First-principles data

With DD-PBE0 on HSE06 geometries, we obtain for the vacancy-lanthanum pair (V_O–La_Al) in alpha-Al2O3 (charge +1, spin 1/2, about C1 symmetry, nucleus: O with 4 Al at 1.92 to 2.00 Å, 4.25 Å from the atom with the most spin) a ¹⁷O hyperfine coupling (Axx + Ayy + Azz)/3 of -17.7 MHz, a uniaxial hyperfine constant b of the oxygen-17 nucleus (A∥ = a + 2b) of -2.87 MHz, an oxygen-17 quadrupole coupling constant (QCC) of 2.94 MHz and a spin density integrated over the atom's Voronoi cell of 0.023 electrons. With harmonic transition-state theory on RPBE//rev-vdW-DF2, we obtain for the reaction Ir(EtCp)(cod)* → Ir(cod)* + (EtCp)* on Ir(211) precovered with 7.7 CO per nm² (1.82 nm² cell, cod: 1,5-cyclooctadiene) (remark: any barrier to entering the layer is left out; DFT didn't follow the whole path; may be too fast, as any rise to the separated fragments isn't counted) a log10(sr) at 300 °C, with sr the reactive sticking coefficient without blocking by the layer of -25.4. Calculations on the reaction HN(CH3)2* → N(CH3)2* + H* on Al-terminated γ-TiAl(110) precovered with 8.8 C per nm² (surface cell area 1.37 nm²) with rev-vdW-DF2 (remark: this method missed its lab check on clean surfaces' barriers; the surface itself rearranges; the layer rearranges into a lower form than its reference; the layer has a lower arrangement that the search missed; counts from the reactant's rearranged layer; may include a further rebuilding of the surface; the layer is metastable) yield a reaction barrier measured from the adsorbed reactant of 0.43 eV. Calculations on the etch step (*N)SnF3 + HCl(g) → *NH + SnClF3(g) (HCl breaking the last Sn-N back bond; once the site has reacted with 2 HF; Sn in place of the reacting Si atom; the site also has a dative bond to *NH; the site also has a dative bond to *NH2) on β-Si3N4(0001) (NH2: 6.0 nm⁻², NH: 6.0 nm⁻²) (1.50 nm² surface cell) with rev-vdW-DF2//r2SCAN+rVV10 (remark: r2SCAN+rVV10 missed its lab check on barriers; a higher saddle may lie on the way; a proton is already shared or passed in the adsorbed state; the saddle covers only a later part of the step) yield an E_act (adsorbed reactants → TS) of 1.19 eV. Calculations on a Ga atom (bonded to 4 O at 1.84 to 1.92 Å) in gallium zinc oxide (amorphous, 1 Ga per 1 Zn) (quenched sample no. 3, free of defects) with r2SCAN with semicore states (remark: such values missed their lab check; a learned potential made the glass) yield a ⁷¹Ga NMR quadrupolar coupling parameter C_Q of 14.8 MHz. With rev-vdW-DF2, we obtain for an ordered monolayer of the carboxylic acid C7H5F9O2 (R-COOH → RCOO* + ½ H2, R = 1H,1H,2H,2H-perfluorohexyl) on bare Ta(110) (3.72 molecules per nm², 2 per cell) (remark: this kind of calculation missed its lab check; such tilts were far too large; a carboxylate has bent over, and binds through its carbon too) an average cant angle of the tails, measured from the surface normal of 21 degrees. With HISS, we obtain for nitrogen substituting for oxygen near the interface of amorphous Al2O3 on amorphous InGa3Zn2O8 (mixed Al/Ga coordination (2 Al, 1 Ga), 1.2 Å inside a-Al2O3 from interface 1) (remark: one site in one model; not converged with the cell's size; the same calculation in HSE06 missed its lab check) a thermodynamic charge-state transition energy (+1/0) measured from the valence band top of amorphous InGa3Zn2O8 of 2.26 eV. Calculations on a C atom (bonded to 2 H, C and S) of intact adsorbed EtSH on clean anatase TiO2(101) (θ = 0.86 nm⁻²) with HSE06 ΔSCF on r2SCAN+rVV10 geometries (remark: its lab check passed, but had no case like this) yield a C 1s BE (vs. E_vac of the adsorbate-free surface, one-point calibration to experiment) of 291.11 eV. Calculations on heavily germanium-doped AlN (P63mc, 2.78% of the aluminum replaced, 1.3×10²¹ dopant atoms/cm³) (periodically repeated neutral dopants, lattice constants fixed at the undoped r2SCAN values, no SOC) with r2SCAN meta-GGA (remark: not checked against measurements) yield a theoretical majority-spin in-gap impurity band centroid above the valence band edge of 3.83 eV, a theoretical offset from the valence band maximum to the bottom of the majority-spin in-gap dopant band of 3.63 eV, a theoretical energy above Ev of the top of the majority-spin impurity band in the band gap of 3.92 eV, a fractional occupancy f of the majority-spin impurity band within the gap of 100 %, a fraction of the majority-spin in-gap impurity band localized on Ge of 34 % and a degree of localisation of the majority-spin in-gap impurity band on the atoms neighbouring Ge of 50 %. Calculations on the step cyclo[CH(CH3)CH2CH2CH2CH2]* → cyclo[C(CH3)CH2CH2CH2CH2]* + H* on silicon-terminated HfSi(210) (axes b < c < a) with RPBE//rev-vdW-DF2 (remark: the reactant is unbound in this method, so this means little) yield a reaction barrier measured from the adsorbed reactant of 1.35 eV. With DFT (PBEsol), we obtain for randomly placed Mo atoms on Al sites in cubic Al [Fm-3m, No. 225] (c = 2.9/100 per lattice site) a volumetric mass density of 3.00 g/cc and a volumetric strain with respect to the ideal crystal with an equal number of sites (error bar of at least 0.5 percentage points) of -1.0 %. With ωB97X-D3(BJ), we obtain for the transition state of the gas-phase reaction Ru(C2H5)Cp(CO)2 + Si(NH2)(OSiH3)3 → Ru(NHSi(OSiH3)3)Cp(CO)2 + C2H6 (singlet path, step 3 of 3; second reactant: a molecular model of an amino group on oxide; surface modeled: silicon oxynitride) a length of the Ru–C bond that is cleaved in the reaction of 4.10 Å, a Ru-C MBO (bond broken on reaction) of 0.03, a length of the H–N bond that is cleaved in the reaction of 2.92 Å, a H-N MBO (bond broken on reaction) of 0.00, a d(Ru–N) for the bond formed by the reaction of 2.13 Å and a MBO(Ru–N) for the bond formed during the reaction of 0.47.